Calculated properties

Crystal, System, Functional, Remark, Mean length of the stretching bonds [Å]
OH-terminated α-cristobalite SiO2(101) with 4.9 single Si-OH groups per nm², "band of the symmetric Ru-C stretch of CH bonded to two C and Ru (one mode per cell) at the reacting site after the step O-H* + Ru(EtCp)(dmpd) → O-Ru(EtCp)* + Hdmpd (dmpd = 2,4-dimethylpentadienyl), 1.6 nm² surface cell", rev-vdW-DF2, the product may have lower forms, 2.117
H-covered Si(001)-2×1, "band of the symmetric B-H stretch of BH2 bonded to two Ge (one mode per cell) at the reacting site after the step BH3(g) + H* → BH2* + H2(g) (at a surface Ge atom next to Ge), 2.4 nm² cell", PBEsol, the product may have lower forms, 1.211